Computed values

KTlGeF$_6$ (P312, No. 149) was studied in r2SCAN, where its distance to the next valence band equals 1.00 eV. Within r²SCAN+U+rVV10 shifted to the HSE06 gap, K$_2$MnBr$_4$Cl$_2$ (C2/m, No. 12) is found to have a refractive index at long wavelengths of 2.24, an electronic permittivity of 5.04, a refractive index at 589 nm of 3.00, a birefringence at long wavelengths of 0.267, a birefringence at 589 nm of 0.570 and an onset of direct absorption at 1 per μm of 1.67 eV. EuRh$_3$B$_2$ (P6/mmm, No. 191) was studied in r2SCAN, where its absorption of a small sphere in water (400 to 700 nm) equals 16 μm²/μm³ and its absorption of a small sphere in water (700 to 1350 nm) equals 5.8 μm²/μm³. Ba$_2$PdAl$_3$ (P6$_3$/mmc, No. 194) was studied in r2SCAN, where its wavelength (dip in reflectance) equals 600 nm and its reflectance (dip in reflectance) equals 47 %. Ti3Mn5P4 (Pm) was studied in r2SCAN, where its states at the Fermi level equals 0.51 per eV per atom. half-Heusler TiPtSn was studied in r2SCAN, where its energy of formation equals -0.94 eV/atom. NpOCl$_2$ (Immm, No. 71) was studied in HSE06, where its computed least direct gap equals 3.60 eV. Within r2SCAN, Y$_2$Mn$_2$C$_3$ (C2/m, No. 12) is found to have a mean interband ε2 from 800 to 2500 nm of 25. Within r2SCAN, La$_2$Pd$_2$Zn (P4/mbm, No. 127) is found to have an electrons per atom (filled shells, Zn 3d) of 10 and a band centre from the Fermi level (filled shells, Zn 3d) of -7.05 eV. Within r2SCAN, YAuIn3 (I4mm) is found to have a resistivity times mean free path along worst axis of 65.8 ×10⁻¹⁶ Ω m². VMn2Co (P4/mmm) was studied in r2SCAN, where its interband ε2 (3 eV) equals 26 and its interband ε2 (5 eV) equals 7.9. Within r²SCAN+rVV10, Na$_3$Er$_3$ThTe$_8$ (R$\bar{3}$m, No. 166) is found to have an electron density of states mass of 1.4 m_e, an effective density of conduction states at 300 K of 4.1e+19 per cm³, a distance to the next conduction band of 0.00 eV, a hole mass of 0.64 m_e, a hole density of states mass of 1.4 m_e and an effective density of valence states at 300 K of 4e+19 per cm³. Within r2SCAN, LaNi$_9$Ge$_4$ (I4/mcm, No. 140) is found to have an absorption of a small sphere in water (400 to 700 nm) of 19 μm²/μm³ and an absorption of a small sphere in water (700 to 1350 nm) of 6.7 μm²/μm³. HfMn$_2$Ge$_2$ (I4/mmm, No. 139) was studied in r2SCAN, where its elastic constant (C11) equals 191 GPa, its elastic constant (C12) equals 123 GPa, its elastic constant (C13) equals 76.4 GPa, its elastic constant (C33) equals 210 GPa, its elastic constant (C44) equals 77.7 GPa and its elastic constant (C66) equals 112 GPa. ZnCoTeO$_6$ (P$\bar{3}$1c, No. 163) was studied in r²SCAN+U, where its sizes of spin moments (with spin-orbit coupling, Co) equals 0.96 μB. GdRhTe (F-43m) was studied in r2SCAN, where its energy of formation equals -1.21 eV/atom. NpPd$_2$Au$_3$ (Imm2, No. 44) was studied in r2SCAN, where its plasma frequency equals 2.95 eV, its rms Fermi velocity equals 5.71 ×10⁵ m/s, its resistivity times mean free path equals 33.0 ×10⁻¹⁶ Ω m², its lowest plasma frequency equals 2.54 eV, its highest plasma frequency equals 3.31 eV and its resistivity times mean free path along best axis equals 27.1 ×10⁻¹⁶ Ω m². Cs$_2$FeVS$_4$ (Fddd, No. 70) was studied in r²SCAN+rVV10, where its mean electron mass equals 1.90 m_e. LaPtSn$_3$ (P2$_1$/m, No. 11) was studied in r2SCAN, where its mean Bader charge (La) equals 1.52 e, its mean Bader charge (Pt) equals -1.40 e and its mean Bader charge (Sn) equals -0.04 e. Within r2SCAN, Ba2NiRhIn6 (R-3m) is found to have a colour CIELAB (L*) of 80, a colour CIELAB (a*) of 2, a colour CIELAB (b*) of 1 and a colour CIELAB (C*) of 2. Within r²SCAN+rVV10, BaYS$_2$ (R3m, No. 160) is found to have an interband ε2 (0.5 eV) of 0.44, an interband ε2 (0.75 eV) of 13, an interband ε2 (1 eV) of 11, an interband ε2 (1.25 eV) of 6.3, an interband ε2 (1.5 eV) of 3.7 and an interband ε2 (2 eV) of 1.4. Within r2SCAN, LaYCo$_{10}$ (Pmmm, No. 47) is found to have a nearest neighbours (Co–Co) of 2.38 Å, a nearest neighbours (Y–Co) of 2.84 Å and a nearest neighbours (La–Co) of 2.92 Å. Within r²SCAN+U, CuFe$_2$(PO$_4$)$_3$ (C2/c, No. 15) is found to have an electrons per atom (filled shells, O 2p) of 5.1 and a band centre from the Fermi level (filled shells, O 2p) of -2.99 eV. TiFe$_4$P$_2$ (P4$_2$/mnm, No. 136) was studied in r2SCAN, where its field gradient Vzz (P) equals 1.64 ×10²¹ V/m² and its field gradient's asymmetry (P) equals 0.12. Pt7GaGe2 (I4/mmm) was studied in r2SCAN, where its mean Bader charge (Pt) equals -0.39 e, its mean Bader charge (Ga) equals 1.03 e and its mean Bader charge (Ge) equals 0.85 e. Within r2SCAN, Y$_3$Ru$_2$Zn$_9$ (Immm, No. 71) is found to have a states at the Fermi level of 0.61 per eV per atom. ordered CaGa$_{0.5}$Al$_{3.5}$ (P4mm, No. 99) was studied in r2SCAN, where its states at the Fermi level equals 0.30 per eV per atom. MnOsSb$_2$O$_6$ (P2$_1$/c, No. 14) was studied in r²SCAN+U, where its electrons per atom (filled shells, Mn 3d) equals 5.2, its band centre from the valence band top (filled shells, Mn 3d) equals -3.97 eV, its electrons per atom (filled shells, Os 5d) equals 5.7, its band centre from the valence band top (filled shells, Os 5d) equals -3.63 eV, its electrons per atom (filled shells, Sb 5s) equals 1.6 and its band centre from the valence band top (filled shells, Sb 5s) equals -7.26 eV. ZrWB$_2$ (Amm2, No. 38) was studied in r2SCAN, where its electrons per atom (filled shells, Zr 4d) equals 3.0, its band centre from the Fermi level (filled shells, Zr 4d) equals -3.24 eV, its electrons per atom (filled shells, W 5d) equals 4.9, its band centre from the Fermi level (filled shells, W 5d) equals -3.24 eV, its electrons per atom (filled shells, B 2p) equals 2.5 and its band centre from the Fermi level (filled shells, B 2p) equals -4.76 eV. BaTiO$_3$ (C2/m, No. 12) was studied in r2SCAN, where its hole mass (along b) equals 2.4 m_e, its hole mass (along a) equals 2.5 m_e and its hole mass (normal to the ab plane) equals 18 m_e. Within r2SCAN, Sc$_5$Pd$_2$As (I4/mcm, No. 140) is found to have an interband ε2 (0.5 eV) of 63, an interband ε2 (0.75 eV) of 56, an interband ε2 (1 eV) of 41, an interband ε2 (1.25 eV) of 30, an interband ε2 (1.5 eV) of 22 and an interband ε2 (2 eV) of 11. Within r2SCAN, HfTi$_5$C$_5$ (C2/m, No. 12) is found to have an interband ε2 (3 eV) of 13 and an interband ε2 (5 eV) of 9.9.